First-principles data

[PBEsol] Sc2AlN3 in P-3m1, P-3m1 order with 17% unlike pairs: energy measured from that of the P3̄m1 ordering with an unlike-pair fraction of 33% = 2.524 meV/atom